Simulation summary

Crystal	System	Theory	Remark	Quadrupole coupling C_Q of ⁶⁷Zn [MHz]	Field-gradient asymmetry η
amorphous InGaZnO4 of low density (5.24 g/cm³)	Zn atom (bonded to 4 O; 2.76 Å from the defect) at an O vacancy (charge 0; the missing O was bonded to 3 In and 1 Zn; nearest metals In at 1.5 Å, In at 2.0 Å, Zn at 2.8 Å, In at 2.8 Å and In at 3.3 Å)	r²SCAN	such values missed their lab check; a learned potential made the glass	27.3	0.58